First-principles data

Within rev-vdW-DF2, CH3CHI on the hfac-covered Ru(0001) surface (1.3 hfac nm⁻²) (1.59 nm² cell, hfac: hexafluoroacetylacetonate) (remark: this method missed its lab check on clean surfaces; the clean surface's cell may differ in width) is found to have a shift in adsorption energy vs. the clean surface (positive if weaker) of -2.00 eV.